DFT results

formula; system; theory; remark; result
cleavage of the Si-N bond in Si(OH)3-N(SiH3)2 (Si3N4 cluster model) by aqueous HF in the presence of HCl; with 3 extra water molecules treated explicitly, 1 mol L⁻¹ preassembled etchant, via an associative pathway; ωB97M-V/C-PCM//B3LYP-D4; this method missed its lab check; "Gibbs free energy of association of the separated reactants into the reactant complex at 25 °C 16.1 kJ mol⁻¹; ΔG‡(TS1) vs. separated reactants (Si–F formation + H transfer, 25 °C) 46.3 kJ mol⁻¹; Gibbs energy of the addition intermediate at 25 °C measured from the isolated reactants -3.7 kJ mol⁻¹; relative free energy of TS2 at 25 °C (Si-N cleavage, separated reactants taken as zero) 2.1 kJ mol⁻¹; free energy of the product complex with respect to the isolated reactants at 25 °C -51.5 kJ mol⁻¹"
the aqueous oxidation of the Si-Si bond of SiH(SiH3)F-SiH3 (a cluster model of silicon) by H2O2; 3 further explicit waters, etchant at 1 mol/L, multistep oxidation; ωB97M-V/C-PCM//B3LYP-D4; this method missed its lab check; "Gibbs free energy of association of the separated reactants into the reactant complex at 25 °C 22.2 kJ mol⁻¹; Gibbs energy of the addition intermediate at 25 °C measured from the isolated reactants 51.7 kJ mol⁻¹; Gibbs energy at 25 °C of the second activated complex (formation of Si–O, scission of Si–Si and O–O, transfer of hydrogen) taking the separated reactants as zero 83.8 kJ mol⁻¹; free energy of the product complex with respect to the isolated reactants at 25 °C -506.7 kJ mol⁻¹"